Crystal & System & Theory & Remark & Bond length O-C [Å] & Bond length O-Si (to the surface) [Å] & Height above the adsorbate-free surface's top heavy atom [Å] \\
\hline
dehydrated amorphous SiO$_{2}$ with strained, exposed Si sites and 1.4 free OH/nm² & O atom (bonded to C, and to Si of the surface) of intact adsorbed EtCOOH, coverage 0.69 per nm² & r2SCAN+rVV10 & one small patch, and a learned potential made the glass; the surface is metastable, as it has a lower form; at best metastable, as a reacted form is lower & 1.28 & 1.76 & 0.0 \\